* monoclinic lanthanum gold sulfide LaAuS2 (010) (C2/m), film thickness 6.9 Å: DFT-r2SCAN surface energy γ 0.57 J m⁻²